First-principles data

[PBEsol] tetragonal Ba2Au4AlGe3 (space group P-4m2, No. 115), neutral aluminum-on-gold antisite defect (site 3 of 3), calculated in a cell of 30 atoms: density of states within about 0.4 eV of the Fermi level = 0.442 states/eV per atom
[TM] triclinic NbW2MoS8 (space group P1, No. 1), bismuth replacing tungsten (site 1 of 2), 1 of 6 replaced: density of states within about 0.4 eV of the Fermi level = 0.261 states/eV per atom
[optB88-vdW] trigonal RuNiCu8Al2 (space group P3m1, No. 156): density of states within about 0.4 eV of the Fermi level = 0.537 states/eV per atom
[optPBE-vdW] B2 PdCu (space group Pm-3m, No. 221): density of states within about 0.4 eV of the Fermi level = 1.101 states/eV per atom
[HISS] cubic NbMn4In (space group F-43m, No. 216), neutral niobium monovacancy, calculated in a cell of 24 atoms: density of states within about 0.4 eV of the Fermi level = 0.165 states/eV per atom, spin polarisation near the Fermi level = -18.94 %, net spin moment of the cell = 61 μB, largest spin moment on one atom = 4.246 μB
[vdW-DF3-opt2] Mg3Pt12Ag (space group P4/mmm), In substituting for Mg (site 1 of 2), 1 in 6: density of states within about 0.4 eV of the Fermi level = 0.780 states/eV per atom
[PBEsol] tetragonal Y4CNO2 (space group I4/mmm, No. 139), neutral nitrogen self-interstitial, calculated in a cell of 32 atoms: density of states within about 0.4 eV of the Fermi level = 0.213 states/eV per atom
[PBEsol] Pd9AgSn2 (space group P4/mmm), neutral C interstitial, 24-atom cell: density of states within about 0.4 eV of the Fermi level = 0.550 states/eV per atom
[PBEsol] orthorhombic HfCrAl4 (space group Pmma, No. 51): density of states within about 0.4 eV of the Fermi level = 0.568 states/eV per atom, spin polarisation near the Fermi level = -8.36 %, largest spin moment on one atom = 0.980 μB
[LDA] Sc3Ru3Ge2Si (space group P-62m): density of states within about 0.4 eV of the Fermi level = 0.339 states/eV per atom
[r2SCAN] MgFe6Ge6 (space group P6/mmm), neutral Ge vacancy (site 2 of 3), 39-atom cell: density of states within about 0.4 eV of the Fermi level = 0.488 states/eV per atom, spin polarisation near the Fermi level = -23.91 %, net spin moment of the cell = 41.05 μB, largest spin moment on one atom = 2.599 μB
[PBEsol] tetragonal YFe2SiP (space group I4mm, No. 107), platinum replacing iron, 1 of 10 replaced: density of states within about 0.4 eV of the Fermi level = 0.561 states/eV per atom